Simulation summary

A complex of a Cu-for-Ga substitution and H in an interstitial position in zinc-blende gallium(III) arsenide (F4̄3m, #216) (charge -1, C3v symmetry) was studied in PBEsol at r²SCAN's lattice, where its length of the H–As bond at the defect center in a supercell of 64 lattice sites with single-k-point sampling equals 1.565 angstrom.